Calculated properties

PET-MAD-S 1.6 (machine-learned potential) predicts that monoclinic ordered Hg0.5Zn0.5Se [#8] (under 1 GPa pressure) has a mean atomic volume of 25.5 Å³/atom.
AM05 predicts that orthorhombic Pd5Ag3 [#65] has a mean atomic volume of 15.2 Å³/atom.
PET-MAD-S 1.6 (machine-learned potential) gives tetragonal CsRbTe [#129] (+3% equibiaxial strain in (001)) a mean atomic volume of 57.5 Å³/atom.
DFT-HSE06 gives Ga2PSb [Cm] a mean atomic volume of 24.3 Å³/atom.
Stillinger-Weber (force field) gives orthorhombic Cd3STe2 [#36] a mean atomic volume of 30.6 Å³/atom.
AM05 predicts that Co2PdAl3 [P4/mmm] has a mean atomic volume of 12.2 Å³/atom.
DFT-r2SCAN predicts that orthorhombic Sc3Ir2Ag [#65] has a mean atomic volume of 17.5 Å³/atom.
PET-MAD-S 1.6 (machine-learned potential) predicts that rhombohedral LiThNTe [#166] has a mean atomic volume of 21.4 Å³/atom.
r²SCAN+SOC gives monoclinic Rb2TlInTe2 [#6] a mean atomic volume of 42.1 Å³/atom.
DFT-PBEsol gives CoMnO3 [R-3] a mean atomic volume of 9.1 Å³/atom.
DFT-HSE06 predicts that orthorhombic TaV2C2 [#71] has a mean atomic volume of 11.2 Å³/atom.
vdW-DF3-opt1 predicts that monoclinic CaMg3Se4 [#8] has a mean atomic volume of 28.0 Å³/atom.
rVV10 gives triclinic MoN2F4 [#2] ([100] axis strained uniaxially by -0.8%) a mean atomic volume of 16.0 Å³/atom.
DFT-HSE06 predicts that tetragonal IrIn2 [#140] has a mean atomic volume of 20.2 Å³/atom.
HSEsol+SOC predicts that MgCuGa [P-62m] has a mean atomic volume of 15.9 Å³/atom.
MACE-MPA-0 (machine-learned potential) predicts that monoclinic CaGeTe2 [#6] has a mean atomic volume of 31.5 Å³/atom.
PET-MAD-S 1.6 (machine-learned potential) predicts that tetragonal ordered Hf1.5Zr0.5Rh [#123] has a mean atomic volume of 19.1 Å³/atom.
r²SCAN+rVV10 predicts that CaRuO4 [I41/a] (-0.5% biaxial strain in the (001) plane) has a mean atomic volume of 12.6 Å³/atom.
r²SCAN+D3(BJ)-ATM predicts that trigonal MgBi2O6 [#162] has a mean atomic volume of 12.8 Å³/atom.
HSE12s gives Cd2SnSiAs4 [I-42m] (+2.4% uniaxial strain along [100]) a mean atomic volume of 26.2 Å³/atom.
SG4 gives orthorhombic Ca2PtO4 [#65] a mean atomic volume of 14.3 Å³/atom.
DFT-HSE06 predicts that trigonal PbGe [#156] has a mean atomic volume of 30.2 Å³/atom.
DFT-PBEsol predicts that trigonal BaSr2As2 [#164] (remark: doubtful: two programs disagree under PBEsol) has a mean atomic volume of 35.3 Å³/atom.
DFT-PBEsol predicts that orthorhombic Cu2Ir [#63] has a mean atomic volume of 12.5 Å³/atom.